DFT results

Formula & System & Method & Remark & Result \\
\hline
gaseous Si(SiH3)2 & name: bis(silyl)silicon & B2GP-PLYP-D3(BJ)//ωB97X-D3(BJ) & not checked against measurements & VEA 1.72 eV; EA_adiab 2.00 eV; E(neutral) − E(anion) at the anion's equilibrium geometry 2.18 eV \\
reaction Ir(Me-amd)(CO)* → Ir(Me-amd)* + CO* on Ir(111) & Me-amd: N,N'-dimethylacetamidinate & RPBE//rev-vdW-DF2 & the top lies below the separated reactants or products & activation energy (E_a) relative to the adsorbed reactant state -0.01 eV \\